Computed values

Ti3AlC(001)/monoclinic HfO2(001)/Ti3AlC(001), Hf atom (bonded to 4 O at 1.96 to 2.34 Å, 1 Al at 3.05 Å and 1 La at 3.33 Å; bonded to the added La; 2.8 Å into the monoclinic HfO2(001) from the electrode's outer plane) at La on Ti's site (0.5 Å outside the electrode's outer plane) in a stack
functional: LAK ΔSCF on r2SCAN geometries
remark: atoms' shifts narrowly missed their lab check; one small model of the interface; atoms move off their sites; the stack's own moments are left out; a final state screened by an electron from the metal, up to 1 eV under the poorly screened one; the oxide's binding energies are probably too high
ΔEB(Hf 4f) relative to HfF4 vapor (solid referred to the Fermi level, vapor to the vacuum level): -9.03 eV

monoclinic-phase HfO2(010) between two Mo(110) electrodes, Hf atom (bonded to 6 O at 2.10 to 2.29 Å and 1 N at 2.20 Å; bonded to the added N; 2.9 Å into the monoclinic HfO2(010) from the electrode's outer plane) at N on O's site (1.4 Å outside the electrode's outer plane) in a stack
functional: PBEsol ΔSCF on r2SCAN geometries
remark: atoms' shifts narrowly missed their lab check; one small model of the interface; a final state screened by an electron from the metal, up to 1 eV under the poorly screened one; the oxide's binding energies are probably too high
ΔEB(Hf 4f) relative to HfF4 vapor (solid referred to the Fermi level, vapor to the vacuum level): -8.79 eV

amorphous InGaZnO4 capped with amorphous HfO2, added Hf atom (bonded to 6 O at 1.95 to 2.24 Å; 2.9 Å into the amorphous InGaZnO4 from the interface) at Hf on Ga's site with added H (charge +2; 2.3 Å into the amorphous InGaZnO4 from the interface) in a stack
functional: HSE06 ΔSCF
remark: atoms' shifts narrowly missed their lab check; one small model of the interface; includes a wider rearrangement of the stack; the band offset between the layers probably has the wrong sign
Hf 4f binding energy measured from the amorphous InGaZnO4 valence-band maximum minus that of gaseous HfF4 measured from the vacuum level: -11.28 eV

monoclinic HfO2(010) between W(110) electrodes with 5.6 more O per nm², Hf atom (bonded to 6 O at 2.03 to 2.17 Å; 2.0 Å from the defect's centre; 2.8 Å into the monoclinic HfO2(010) from the electrode's outer plane) at an O vacancy (1.8 Å into the monoclinic HfO2(010) from the electrode's outer plane) in a stack
functional: LAK ΔSCF on r2SCAN geometries
remark: atoms' shifts narrowly missed their lab check; one small model of the interface; a final state screened by an electron from the metal, up to 1 eV under the poorly screened one; the oxide's binding energies are probably too high
ΔEB(Hf 4f) relative to HfF4 vapor (solid referred to the Fermi level, vapor to the vacuum level): -9.11 eV